Experimentally, In2S3 (β, I41/amd) has a band gap of 2.1 eV (indirect). We ran DFT (PBE) on corundum-type In2S3 and found that its calculated band-gap energy is 0.25 eV.
When PdNa2H4 (I4/mmm) is calculated with r2SCANh, the calculated band-gap energy is 3.27 eV.
We ran r2SCAN meta-GGA on U2ON (Fm-3m) (ISPIN = 1) and found that its calculated band-gap energy is 0.00 eV.
When La2S3O12 (C222) is calculated with r2SCAN meta-GGA, the calculated band-gap energy is 4.96 eV.
When InCd2LiS4 (Cm) is calculated with HSE06 hybrid DFT, the calculated band-gap energy is 2.36 eV.
Experimentally, TeO2 (P41212) has an optical gap of 3.75 eV (α). We ran GW (G0W0 from r2SCAN) on paratellurite (TeO2) (start: r²SCAN) and found that its calculated band-gap energy is 4.59 eV.
We ran r2SCAN0 on TaLiF6 (R-3) and found that its calculated band-gap energy is 10.01 eV.
When Cs2Sn3Se7 (P1) is calculated with HSE06 hybrid DFT, the calculated band-gap energy is 1.70 eV.
Experimentally, Ru2Si3 (P-4c2) has a band gap of 0.44 eV (high-temperature, thermal gap). We ran r2SCAN meta-GGA on tetragonal Ru2Si3 and found that its calculated band-gap energy is 0.52 eV.
We ran HSE06 hybrid DFT on VLiO2 (I41/a) and found that its calculated band-gap energy is 2.68 eV.
When CsPaSe3 (Cmcm) is calculated with HSE06 hybrid DFT, the calculated band-gap energy is 2.05 eV.
When Ta2HgO6 (R32) is calculated with r2SCAN meta-GGA, the calculated band-gap energy is 2.27 eV.
When PdBa3Se5 (P21/m) is calculated with HSE06 hybrid DFT, the calculated band-gap energy is 1.43 eV.
When MgNaAs (F-43m) is calculated with HSE06 hybrid DFT, the calculated band-gap energy is 1.73 eV.
When Np2CaSrO8 (C2/m) is calculated with r2SCAN meta-GGA, the calculated band-gap energy is 0.80 eV.
We ran HSE06 hybrid DFT on B3As (R3) and found that its calculated band-gap energy is 2.38 eV.